Simulation summary

crystal	case	theory	remark	ZPE-uncorrected reaction energy (electronic energies only) [eV]	ΔG at 200 °C with each gas at 1 bar [eV]	ΔG at 300 °C with each gas at 1 bar [eV]	ΔG at 400 °C with each gas at 1 bar [eV]
reaction 1/2 [Cu(iPr-amd)]2(g) + 1/2 AlH3(N(CH3)3)(g) → Cu(s) + 1/2 AlH2(iPr-amd)(g) + 1/2 HiPr-amd(g) + 1/2 N(CH3)3(g)	HiPr-amd: N,N'-diisopropylacetamidine, iPr-amd: N,N'-diisopropylacetamidinate	rev-vdW-DF2	this method missed its lab check, putting depositions too far uphill	-0.91	-1.38	-1.48	-1.57
reaction Ni(EtCp)2(g) + 5 CH3CH(CH3)OH(g) → Ni(s) + 5 CH3C(CH3)O(g) + 7 C2H4(g)	-	optB88-vdW//rev-vdW-DF2	this method missed its lab check, putting depositions too far uphill	4.61	-1.17	-2.23	-3.27
the reaction WCl6(g) + 3 Al(CH3)3(g) → W(s) + 3 Al(CH3)Cl2(g) + 3 C2H6(g)	-	rev-vdW-DF2	this method missed its lab check, putting depositions too far uphill	-7.21	-7.93	-8.12	-8.29
reaction ZrCl₄(g) + 2 Si₂H₆(g) → ZrSi₂(s) + 2 SiCl₂(g) + 6 H₂(g)	-	rev-vdW-DF2	this method missed its lab check, putting depositions too far uphill	2.45	-0.49	-1.04	-1.59